DFT results

| Crystal | Theory | Calculated Eg^dir [eV] |
|---|---|---|
| rhombohedral S | LDA | 1.78 |